Simulation summary

Sc3Fe2Si3 (Cmcm), dilute Ga solute / r2SCAN (remark: it replaces Si; with a chemical potential of -1.07 eV for the replaced atom) / enthalpy of solution from the pure element: -0.34 eV